Computed values

DFT (r2SCAN) predicts that cubic ScFe₁₀Co₅Be₃₂ (F-43m) (element: Fe) has a span of ⁵⁷Fe chemical isomer shifts among the iron sites of 0.01 mm/s and an iron-57 quadrupolar splitting (QS) of 0.49 mm/s. DFT (r2SCAN) predicts that monoclinic FePtTe₃ (Pc) (element: Fe) has a span of ⁵⁷Fe chemical isomer shifts among the iron sites of 0.00 mm/s and an iron-57 quadrupolar splitting (QS) of 1.36 mm/s.